Crystal & System & Method & Remark & Result \\
\hline
free-standing slab model of the anatase (I41/amd) TiO2 (101) surface containing 4 cation layers & 2×1 cell, with 2 × (O replaced by NH) on each face per 39 Å² cell & r2SCAN+rVV10 & not checked against measurements & change from the bulk in the spacing between cation layers 1 and 2 (counted from the surface, mean of both faces) -1.2 %; change from the bulk in the spacing between cation layers 2 and 3 (counted from the surface, mean of both faces) -0.5 % \\
Pca2₁ Hf0.5Zr0.5O2 with 6.25% Ge on the cation sites & (001) film at -2% biaxial strain, one quasi-random Hf15Zr15Ge2O64 cell, uniform polarization reversal through the tetragonal structure & r2SCAN meta-GGA & the same calculation in r2SCAN+rVV10 missed its lab check; real films switch at far lower fields & intrinsic coercive field from the path's steepest slope (forward) 9.3 MV/cm; intrinsic coercive field from the path's steepest slope (backward) 10.9 MV/cm \\
H2O2 adsorbed on the clean Mo(110) surface & coverage 0.89 per nm², reacted: split into 2 × OH (on Mo), 1 O-O bond opened & vdW-DF2 & - & shortest bond from adsorbate O to surface Mo 2.19 Å \\
WSe2/MoSe2/WSe2 trilayer with a 3R-type lower interface and a 2H-type upper interface (AbA BcB CbC) & sites lettered from the bottom, anions in capitals, strained to a common lattice & DFT-LDA & not checked against measurements; the LDA lacks long-range dispersion & interlayer binding energy (per interface) 13.26 meV/Å² \\